| crystal | symmetry | method | result |
|---|---|---|---|
| BaYb2NiO5 | Immm, orthorhombic | r2SCAN+U | maximum sphere-projected spin moment 1.59 μB |
| Ti4WBi2 | I4/mcm, tetragonal | DFT-r2SCAN | maximum sphere-projected spin moment 0.21 μB; mean spin-splitting energy over the uppermost 1 eV of the occupied bands 0.034 eV; avg. spin splitting (CBM to CBM + 1 eV) 0.041 eV; highest degree of spin polarisation of an electric current 9 %; energy of the lowest competing magnetic order relative to the lowest altermagnetic order -2.6 meV per magnetic atom |
| NiGa2O4 | R3m, rhombohedral | r2SCAN+U | maximum sphere-projected spin moment 1.67 μB |
| MnGe(SO4)3 | R3c | r2SCAN+U | maximum sphere-projected spin moment 4.27 μB; mean spin-splitting energy over the uppermost 1 eV of the occupied bands 0.003 eV; avg. spin splitting (CBM to CBM + 1 eV) 0.00 eV; energy of the lowest competing magnetic order relative to the lowest altermagnetic order 0.4 meV per magnetic atom |
| Y13Mg2 | P-1, triclinic | DFT-r2SCAN | maximum sphere-projected spin moment 0.37 μB |
| PbCuNiF6 | C2/c, monoclinic | r2SCAN+U | maximum sphere-projected spin moment 1.75 μB |
| Cs2Ac2NpSe6 | C2/m, monoclinic | r2SCAN+rVV10 | maximum sphere-projected spin moment 3.07 μB |
| Na2UI6 | R-3, rhombohedral | r2SCAN+rVV10 | maximum sphere-projected spin moment 2.09 μB |